compound; space group; method; result
K2MgSnS4; P2/m, no. 10; DFT-r2SCAN; "D_calc 3.12 g cm⁻³; E_compound − E_competing phases 35 meV per atom; E_coh per atom 3.52 eV per atom"
MoSi; P4/nmm; DFT-r2SCAN; "D_calc 7.40 g cm⁻³; E_compound − E_competing phases 57 meV per atom; E_coh per atom 5.52 eV per atom; DOS(EF) 0.30 per eV per atom"
Ca2ZnAl2Si; P-6m2, no. 187; DFT-r2SCAN; "D_calc 2.75 g cm⁻³; E_compound − E_competing phases 114 meV per atom; E_coh per atom 3.25 eV per atom; DOS(EF) 0.50 per eV per atom"
Li2CuCoO4; Imma, no. 74; r2SCAN+U; "maximum atomic magnetic moment μ_max 1.00 μB; μ_0M_s 0.00 T; energy of the lowest non-ferromagnetic order relative to the ferromagnetic state -25 meV per magnetic atom"